Q: What does HSE12 give for the (001) surface plane of BiLaO$_{4}$ (C2/c, no. 15) (4.1 Å thick)?
A: The conduction band minimum below the vacuum level is 4.1 eV.

Task: estimate the SG4 result for the (11-20) surface plane of Ga$_{3}$ZnCo$_{4}$ (R-3m, no. 166) (10.0 Å thick).
Answer: electron work function 4.8 eV

Q: What does HSE06 give for the (11-20) surface plane of GaIn$_{4}$As$_{3}$Sb$_{2}$ (R3m, no. 160) (6.6 Å thick)?
A: The conduction band minimum below the vacuum level is 4.3 eV.

Q: What does MACE-MPA-0 (machine-learned potential) give for CuMo$_{3}$ (Pm-3n, no. 223)?
A: The formation energy from the elements is 0.1 eV per atom.